LaZnSbO [P4/nmm], temperature: 300 by r2SCAN => four-phonon contribution to the total scattering rate of heat-carrying phonons at 300 K (BTE, r2SCAN) 12.0 %, phonon mean-free-path at a normalised accumulated thermal conductivity of 0.5 at 300 K (Peierls–Boltzmann equation, r²SCAN) 16.1 nm
Au1 Co2 Cu1 O4 [P6̄m2] by r2SCAN+U => volume per atom 10.4 Å³ per atom
Ru4 Sn2 Ta1 Y1 [P4/mmm], temperature: 300 by Boltzmann equation in PET-MAD, on a structure that the potential relaxed and DFT didn't => phonon ⟨Γ/ω⟩ at 300 K (MLIP, BTE) 0.35 %, off-diagonal fraction κOD/κL at 300 K (phonon Boltzmann transport, MLFF) 1.13 %, four-phonon scattering rate normalized to the total rate for heat-carrying phonons at 300 K (BTE with MLP force constants) 5.5 %, phonon mean free path at which the normalized cumulative κL reaches 0.5 (BTE with an MLFF, T = 300 K) 27.0 nm
As4 O12 Si3 [C2] by HSE06 => calculated minimum direct band gap 4.93 eV, calculated energy gap including spin-orbit interaction 4.88 eV
O4 Sb2 Zn1 [P2₁/c] by r2SCAN+rVV10 => density 5.79 g/cc, signed distance to the hull of all other phases (positive above) 52 meV per atom, cohesive energy 4.14 eV/atom
Ag2 Ba1 O2 [I4₁/amd] by r2SCAN => formation enthalpy -1.28 eV/atom
Mg1 O4 Te1 [Cmmm], temperature: 300 by HSE06 => lattice contribution to the thermal conductivity at 300 K, maximum over all directions (Boltzmann transport, HSE06) 45.24 W/(m K), directionally averaged lattice thermal conductivity κL of the isotopically pure crystal at 300 K from the HSE06 phonon BTE 28.98 W/(m K), fraction of the scattering of heat-carrying phonons arising from four-phonon (4ph) processes in an HSE06 Boltzmann transport calculation at 300 K 7.6 %, Λ50 at 300 K (phonon BTE, HSE06) 67.1 nm, HSE06 lattice thermal conductivity in the a direction at 300 K from the phonon BTE 28.85 W/(m K), κph,b (300 K, HSE06 BTE) 10.35 W/(m K)
C1 Ti1 V4 [I4/mmm] by r2SCAN => magnetization M 0.00 μB/atom